First-principles data

With GAM, we obtain for Ta4IrPdNi2Si8 (Cm) (remark: doubtful: it includes the strain energy of another functional's geometry) an energy of mixing from Ta2PdNiSi4 and Ta2IrNiSi4 in the Pm structure of 9.897 meV/atom.